B on Ge's site next to P on Si's site in zinc-blende SiGe (F-43m) (an ordered alloy, charge 0, C3v symmetry) was studied in HSE06 at r2SCAN's lattice, where its P–B bond length at the defect (64-site supercell, single k-point) equals 2.084 Å.